Computed values

Task: estimate the DFT-LDA result for a neutral K vacancy in K2B2S7 in P-1 (44-atom cell, from the pure elements) (remark: doubtful: it includes the strain energy of another functional's geometry).
Answer: ΔEf 3.84 eV

Experiment gives Bi2Te3 (R-3m) an ionisation energy of 5.3 eV (photoemission threshold).
Q: What does r²SCAN+D3(BJ) give for a sheet of Bi2Te3 in R3m (1 layer)?
A: The valence band maximum below the vacuum level is 5.55 eV.

Task: estimate the r²SCAN+rVV10 result for N substituting for S (site 5 of 6) in Cd3HgZn2S6 in P3m1 (1 in 18) (remark: doubtful).
Answer: net spin magnetic moment per cell 0.353 μ_B and largest atomic spin magnetic moment 0.048 μ_B

Q: What does GGA-PBEsol give for a film, in (100) orientation, of Cr5Mn (~13 Å thick ({100} of the parent cubic lattice), outermost Cr replaced by Fe) (remark: doubtful)?
A: The density of electronic states g(E) within roughly 0.2 eV on either side of the Fermi level is 1.168 states/eV per atom, the spin polarization P close to the Fermi level is -14.06 % and the largest atomic spin magnetic moment is 2.280 μ_B.

Q: What does GGA-PBEsol give for a (110) film of Fe5WSi4 (about 8 Å thick (on the ordered crystal's own axes))?
A: The WF is 4.93 eV.

Q: What does GGA-PBEsol give for V7Fe6 in R-3m, #166?
A: The shear sound speed (polycrystalline) is 3.611 km s⁻¹ and the elastic Debye temperature θD is 529.9 K.

Task: estimate the GGA-PBEsol result for Mg2Rh3Si in Cmmm, #65.
Answer: volume per atom 13.7 Å3/atom

Q: What does HSE give for a neutral Na vacancy in NaGaBr4 in Pnma (24-atom cell)?
A: The net spin magnetic moment per cell is 1 μ_B.

Task: estimate the GGA-PBEsol result for a neutral F vacancy in Rb2OsF2Cl4 in C2/m (36-atom cell).
Answer: net spin magnetic moment per cell 7 μ_B and largest atomic spin magnetic moment 1.022 μ_B

Q: What does HSE give for NiSe5SF2 in P1, #1 (remark: doubtful: it includes the strain energy of another functional's geometry)?
A: The formation energy per atom is -0.54 eV/atom.

Task: estimate the r²SCAN result for YScTa2Ir4Sb2P2 in Pm, #6.
Answer: electron band mass 0.31 m_0

Q: What does r²SCAN give for the (100) surface plane of Au3Al2 in Pnma, #62 (6.0 Å slab)?
A: The WF is 4.42 eV.

Task: estimate the PET-OMAD-S (machine-learned potential) result for La3Rh2In3 in C2/m.
Answer: polycrystalline shear modulus in the Voigt-Reuss-Hill approximation 31.43 GPa, VRH Young's modulus 81.61 GPa, Poisson's ratio (Hill) 0.298, isotropic aggregate VP 3.696 km s⁻¹, shear sound speed (polycrystalline) 1.982 km s⁻¹ and elastic Debye temperature θD 225.1 K

Task: estimate the SevenNet-0 (machine-learned potential) result for the In_{Cu} defect in CuBC4N4 in P-43m, #215 (1 out of 4).
Answer: energy of substitution -1.14 eV

Task: estimate the HSE result for the (010) surface plane of CsLiCdO2 in P-1, #2 (11.2 Å slab).
Answer: computed E_gap 2.57 eV

Task: estimate the PBEsol+SOC result for the neutral Pb_{Te} defect in Pb3CdSe3Te in R3m, #160 (periodic cell with 32 atoms).
Answer: net spin magnetic moment per cell 0.034 μ_B and largest atomic spin magnetic moment 0.000 μ_B

Q: What does WC give for marcasite-type RuN2?
A: The volume per atom is 8.9 Å3/atom.

Q: What does r²SCAN give for a neutral Te vacancy in La8Bi4SbTe3 in R-3m (32-atom cell)?
A: The average outward displacement of the defect's nearest neighbors is -0.015 Å and the max. displacement of host atoms is 0.054 Å.

Q: What does r²SCAN+SOC give for the (010) surface plane of Zr3Ti2TaN6 in C2/m, #12 (14.0 Å slab)?
A: The WF is 2.81 eV.

Task: estimate the HSE result for Au4InSn2Sb in Pmm2, #25.
Answer: volume per atom 21.9 Å3/atom

Q: What does DFT-LDA give for Ba2SeTe in Pmmn, #59?
A: The computed minimum direct band gap is 1.552 eV.

Task: estimate the r²SCAN result for Ta8Cr in I4/mmm, #139.
Answer: unit cell dimension a 9.801 Å and unit cell dimension c 3.250 Å

Q: What does PET-MAD-S 1.6 (machine-learned potential) give for Si8C2SnGe5 in Fmm2, #42?
A: The isotropic aggregate VP is 6.417 km s⁻¹, the shear sound speed (polycrystalline) is 3.696 km s⁻¹ and the elastic Debye temperature θD is 460.7 K.

Q: What does PBEsol+DMFT give for the (10-10) surface plane of AuCrTe2 in R-3m, #166 (5.7 Å slab)?
A: The maximum PM-phase persistent d-shell moment is 4.405 μ_B and the maximum equal-time d-shell moment is 4.481 μ_B.

Task: estimate the PBE0@PBE result for the neutral Vac_{O} defect (site 2 of 6) in Zr3HfO8 in Pmm2, #25 (periodic cell with 24 atoms).
Answer: computed largest spacing between adjacent energy levels near the Fermi level 3.613 eV and computed ε(lowest unoccupied) − ε(highest occupied) 2.571 eV

Task: estimate the MS1 result for the (100) surface of ZrTaC2 in P4/nmm (9.6 Å film).
Answer: WF 3.36 eV

Task: estimate the r²SCAN result for TiSnS4 in P2_1/c, #14.
Answer: shortest interatomic distance d_min 2.394 Å

Task: estimate the r²SCAN+SOC result for the (100) surface plane of BaPtIn3 in P4/nmm, #129 (4.8 Å slab) (remark: doubtful: it includes the strain energy of another functional's geometry).
Answer: surface energy γ 0.69 J/m^2

Q: What does HISS give for the neutral Vac_{In} defect in Ag6InAl in R-3, #148 (periodic cell with 32 atoms)?
A: The density of electronic states g(E) within roughly 0.4 eV on either side of the Fermi level is 0.255 states/eV per atom.

Task: estimate the HSE06+D3 result for CaMgP2Se6 in R3, #146.
Answer: unit cell dimension a 6.577 Å, unit cell dimension c 20.85 Å, ρ 3.827 g cm⁻³, mean nearest-neighbor separation 2.320 Å and ⟨dNN⟩ for Se 2.187 Å

Task: estimate the AM05 result for Mg2Ga in R32, #155.
Answer: density of electronic states g(E) within roughly 0.2 eV on either side of the Fermi level 0.354 states/eV per atom

Q: What does vdW-DF2 give for the Mg_{In} defect (site 2 of 4) in In7P5As2 in I-4m2, #119 (1 out of 14) (remark: doubtful: it includes the strain energy of another functional's geometry)?
A: The energy of substitution is -0.56 eV.